Within HISS, interstitial hydrogen near the interfaces of SiO2 on the polar basal faces of 4H-SiC (1.0 Å into the 4H-SiC from interface 1, the Si face, (0001), of 4H-SiC against SiO2, bonded to 1 C + 1 Si at charge +1, bonded to 3 Si at charge -1) (remark: one site in one model; its depth differs with its charge; the same calculation in HSE06 missed its lab check) is found to have a trap energy ET − EV for the +1/-1 transition, with EV of 4H-SiC of 2.28 eV.